First-principles data

formula	case	functional	remark	bond dissociation energy at 0 K [eV]
dissociation of SiFClBr2 into SiFClBr and Br in the gas phase	-	CCSD(T)//ωB97X-D3(BJ)	not checked against measurements	3.98
gas-phase dissociation SiCl3(NEtMe) → SiCl3 + NEtMe	-	ωB97M-V//ωB97X-D3(BJ)	not checked against measurements	4.20
the gas-phase dissociation FeBr2(CO) → FeBr(CO) + Br	-	r²SCAN-D4//ωB97X-D3(BJ)	not checked against measurements	2.80
dissociation of C2F6 into C2F5 and F in the gas phase	parent molecule: hexafluoroethane	r²SCAN-D4//ωB97X-D3(BJ)	not checked against measurements	5.20